| Formula | Space group | Functional | Remark | Result |
|---|---|---|---|---|
| elpasolite Rb₂NaErF₆ | - | DFT-r2SCAN | 4f levels left out | calculated minimum direct energy gap 7.63 eV |
| Cs₂Li₁₄Pb₃O₁₄ | Immm, No. 71 | DFT-r2SCAN | - | calculated minimum direct energy gap 2.61 eV; calculated Eg^SOC 2.53 eV |
| Cu₃MoO₃F₃ | R3, No. 146 | DFT-r2SCAN | - | calculated minimum direct energy gap 0.85 eV |
| InSeS | P2₁/c, No. 14 | r²SCAN+rVV10 | - | calculated minimum direct energy gap 1.88 eV |
| La₆TeO₁₂ | R3̄, No. 148 | DFT-r2SCAN | - | calculated minimum direct energy gap 3.71 eV; calculated Eg^SOC 3.57 eV |
| 2H-molybdenum sulfoselenide | - | r²SCAN+rVV10 | - | calculated minimum direct energy gap 1.62 eV |
| Ag₂NiAlF₇ weberite | - | r²SCAN+U | - | calculated minimum direct energy gap 2.40 eV |
| Zr(AsO₄)F | C2/m, No. 12 | DFT-r2SCAN | - | calculated minimum direct energy gap 5.23 eV |